First-principles data

Within AM05, HgZn4S5 [I-4m2] is found to have a hole mass (harmonic mean over directions) of 0.346 m_e.
Within r2SCAN+D3(BJ), MgCu<sub>2</sub>SiS<sub>4</sub> [#121] is found to have a hole mass (harmonic mean over directions) of 0.745 m_e.
Within DFT-PBEsol, Ba<sub>3</sub>SrZn<sub>2</sub>As<sub>2</sub>Sb<sub>2</sub> [#6] (remark: doubtful: the gap is so narrow that the bands may be inverted) is found to have a hole mass (harmonic mean over directions) of 0.165 m_e.
Within r2SCAN+D3(BJ), K<sub>3</sub>AuO<sub>2</sub> [#72] (remark: doubtful) is found to have a hole mass (harmonic mean over directions) of 6.480 m_e.